Within DFT-PBEsol, MoTa (P4/nmm) is found to have a theoretical density of 14.04 g/cm³, a mean nearest-neighbour distance of 2.745 angstrom, a lattice parameter a of 3.184 angstrom, a lattice parameter c of 6.462 angstrom and an average distance from the Ta site to its 8 nearest neighbors of 2.798 angstrom. B4PAsSb2 (I-42m) was studied in MS2 (remark: doubtful), where its effective mass of electrons equals 0.33 m_e. Within MACE-MPA-0 (machine-learned potential), ZrCu (P4/nmm) is found to have an atomic volume of 18 Å³/atom. Experimentally, OsB2 (Pmmn) has a Debye temperature of 550 K. ReB2-type OsB2 was studied in PET-OMAD-S (machine-learned potential), where its c44 equals 195.3 GPa, its Hill-averaged Poisson ratio equals 0.264, its speed of sound (longitudinal, polycrystalline) equals 6.368 km/s, its transverse sound velocity v_t of the polycrystalline aggregate equals 3.607 km/s and its θ_D^el equals 575.4 K.